{"compound": "free-standing TiO2(001) (α-PbO2-type parent phase, Pbcn, No. 60, thickness of 10 cation layers)", "system": "indexed on a 4.5 × 5.5 × 4.9 Å cell, bare", "method": "one-shot HSE06 on r2SCAN+rVV10 orbitals and geometries", "remark": "not checked against measurements; these methods wrongly put other TiO2 phases below rutile", "E − E_bulk(rutile, P42/mnm) [meV per cation]": 173.0, "relative energy of the corresponding bulk phase (bulk rutile, P42/mnm, taken as zero) [meV per cation]": -8.7}